{"compound": "rhombohedral DySCl", "space_group": "No. 166", "method": "GGA-PBE", "volume [Å³ per atom]": 29.0}
{"compound": "trigonal Fe2Os", "space_group": "No. 164", "method": "r²SCAN", "largest atomic moment [μB]": 2.92, "magnetisation [T]": 0.00, "size of the spin polarisation at Fermi level [%]": 0.0, "lead of parallel spins over the best other order [meV per magnetic atom]": -41}
{"compound": "hexagonal CaAuP", "space_group": "No. 194", "method": "GGA-PBE", "density [g/cm³]": 6.99, "energy above competing phases [meV/atom]": -110, "cohesive energy [eV/atom]": 3.72, "states at Fermi level [per eV per atom]": 0.08}
{"compound": "rhombohedral DyMg7", "space_group": "No. 166", "system": "spin-paired calculation", "method": "GGA-PBE", "shear modulus [GPa]": 12, "Young's modulus [GPa]": 33}